DFT results

Calculations on scheelite-type CaMoO4 (I41/a) with PBEsol (remark: doubtful) yield a hole mass (harmonic mean over directions) of 2.087 m_e.